Calculated properties

1. layered hexagonal (held flat) Al0.75Sc0.25N with O on 6.25% of the anion sites and compensating vacancies on 2.08% of the cation sites, clamped to the wurtzite phase's (0001) plane at -1% biaxial strain, one quasi-random Al35Sc12N45O3 cell: r2SCAN (remark: not checked against measurements) relative energy with respect to the wurtzite film 359.7 meV per formula unit